First-principles data

When NbNaRb2O4 [I-42m] is calculated with LDA, the calculated smallest direct gap is 3.332 eV.
When α-sodium azide is calculated with HSE06, the calculated smallest direct gap is 5.848 eV.
We ran WC on NbNaO2 [P63/mmc] and found that its calculated smallest direct gap is 1.736 eV.
When Nb2TiSrO8 [C2/m] (fixed SrGeNb2O8 cell) is calculated with PBEsol, the calculated smallest direct gap is 3.023 eV.
When Zr4S5Se3 [Pm] is calculated with HSE06, the calculated smallest direct gap is 1.347 eV.
When Ga3InP2As2 [P3m1] (at 4 GPa) is calculated with HSE06, the calculated smallest direct gap is 1.532 eV.
When AlGa5P4As2 [P3m1] (ε_[11-20] = -2%, uniaxial) is calculated with HSE06, the calculated smallest direct gap is 1.652 eV, the energy relative to the unstrained cell is 3.488 meV/atom and the uniaxial stress, positive in tension is -2.628 GPa.
We ran MGGAC on TlCs4I4Cl [I4] (ε_[100] = +1.6%, uniaxial) and found that its calculated smallest direct gap is 4.461 eV.